Computed values

Na4EuC3N6 (Im-3m) by r2SCAN (remark: the magnetic order is undecided) -> largest atomic moment 6.63 μB, magnetisation 0.41 T, lead of parallel spins over the best other order 0.0 meV per magnetic atom